Calculated properties

We ran HSE06 on Si at the Sn position in MgAg<sub>2</sub>SnTe<sub>4</sub> (I-4, #82) (1 in 5) and found that its energy of substitution is 0.39 eV.

When the VNi<sub>5</sub>(100) surface (Cmmm, #65) (3.5 Å film) is calculated with HSE06, the density of states within about 0.2 eV of the Fermi energy is 0.860 states/eV per atom.

When Fe at the Co position in Y<sub>2</sub>Ru<sub>3</sub>CoSi<sub>4</sub> (P-4m2, #115) (1 in 4) is calculated with AM05 (remark: doubtful: it includes the strain energy of another functional's geometry), the energy of substitution is 0.34 eV.

When the (010) surface of HgZnS2 (Cm) (5.9 Å film) is calculated with HISS, the theoretical band gap is 2.85 eV.

We ran optPBE-vdW on Ag<sub>2</sub>Ga<sub>3</sub>Al<sub>6</sub> (R-3m, #166) and found that its density of states within about 0.4 eV of the Fermi energy is 0.351 states/eV per atom.

When ordered YSc<sub>3</sub>Sb<sub>0.5</sub>As<sub>3.5</sub> (Imm2, #44) is calculated with SevenNet-l3i5 (machine-learned potential), the Voigt–Reuss–Hill shear modulus is 37.47 GPa, the E<sub>VRH</sub> is 96.67 GPa, the highest Γ-point phonon frequency of the simulation cell is 248.5 1/cm, the enthalpy of mixing ΔH<sub>mix</sub> from the Cmmm end members YSc<sub>3</sub>Sb<sub>4</sub> and YSc<sub>3</sub>As<sub>4</sub> is 22.58 meV atom⁻¹, the Poisson's ratio (Voigt–Reuss–Hill average) is 0.290 and the polycrystalline longitudinal sound velocity is 5.001 km s⁻¹.

We ran OFR2 on the Zn<sub>6</sub>Se<sub>5</sub>Te(10-10) surface (P31m, #157) (12.1 Å film) and found that its conduction band minimum below the vacuum level is 3.69 eV.

We ran PBEsol on Co substituting for V in A15 V3Pt (Pm-3n) (1 in 24) and found that its energy of substitution is 0.44 eV.

When HfNb<sub>2</sub>Al<sub>4</sub> (I4/mmm, #139) is calculated with BEEF-vdW, the V/N is 17.5 Å3/atom.

We ran LDA on the (101) surface of PtSn4 (P4/nbm) (8.5 Å film) and found that its density of states within about 0.2 eV of the Fermi energy is 0.371 states/eV per atom.

We ran HSE06 on Mg at the Au position in KAuSe<sub>2</sub> (P4/mbm, #127) (12.5% Mg) and found that its theoretical widest band gap in the vicinity of the Fermi level is 1.445 eV and its theoretical E<sub>gap</sub> (HOMO-LUMO) is 0.000 eV.

We ran mBEEF on the Li<sub>4</sub>SrAs<sub>2</sub>(11-20) surface (R-3m, #166) (4.4 Å film) and found that its valence band maximum below the vacuum level is 3.21 eV.

When Bi at the W position in WPbO<sub>4</sub> (P2<sub>1</sub>3, #198) (1 in 4) is calculated with r2SCAN (remark: doubtful), the lattice parameter a is 7.325 Å, the average bond length at the dopant site (4 nearest neighbors) is 2.027 Å and the relative change in mean atomic volume is -2.304 %.

When the WCo<sub>2</sub>Al(110) surface (P4/mmm, #123) (5.7 Å film) is calculated with EAM (force field), the E<sub>surf</sub> is 1.94 J/m^2.

When the (0001) surface of Nb2W5 (R-3m) (19.3 Å film) is calculated with MGGAC, the theoretical band gap is 0.00 eV.

We ran r2SCAN on the TiMnAl<sub>2</sub>(110) surface (P4/mmm, #123) (3.9 Å film) and found that its average nearest-neighbor distance is 2.682 Å, its slab thickness between the outermost nuclei is 2.212 Å and its minimum interatomic distance is 2.670 Å.

When Ga at the Pb position (site 2 of 2) in Pb<sub>6</sub>Se<sub>5</sub> (C2/m, #12) (1 in 18) is calculated with r2SCAN, the lattice parameter a is 7.380 Å, the b-axis lattice constant is 12.88 Å, the lattice constant c is 7.498 Å, the average bond length at the dopant site (5 nearest neighbors) is 3.010 Å and the relative change in mean atomic volume is -0.243 %.

When Ga at the Fe position in cubic perovskite SrFeO<sub>3</sub> (Pm-3m, #221) (1 in 7) is calculated with PBEsol+DMFT, the largest screened d-shell local moment in the paramagnetic phase is 3.587 μ_B and the highest instantaneous on-site magnetic moment of the d electrons is 3.767 μ_B.

We ran r2SCAN on the RhAg<sub>8</sub>(100) surface (I4/mmm, #139) (8.5 Å film) and found that its E<sub>surf</sub> is 1.11 J/m^2.

We ran rVV10 on a 2D slab of V<sub>2</sub>O<sub>5</sub> (C2/m, #12) (1 layer) and found that its formation enthalpy is -2.36 eV per atom.

When Bi substituting for Ti (6-fold site) in LiScTi2O6 (R3) (1 in 8) is calculated with HSE06, the energy of substitution is 8.23 eV.

When HfIn15Bi16 (I-4m2) is calculated with r2SCAN, the density of states within about 0.4 eV of the Fermi energy is 0.336 states/eV per atom.

We ran MACE-MPA-0 (machine-learned potential) on Sc<sub>6</sub>ZnAl<sub>5</sub> (Cmmm, #65) (remark: without LO-TO splitting) and found that its highest-frequency Γ mode without LO–TO splitting is 296 1/cm.

We ran LDA on N substituting for O (3-fold site) in ZnMn2SnO6 (R3) (1 in 24) and found that its theoretical widest band gap in the vicinity of the Fermi level is 0.209 eV and its theoretical E<sub>gap</sub> (HOMO-LUMO) is 0.000 eV.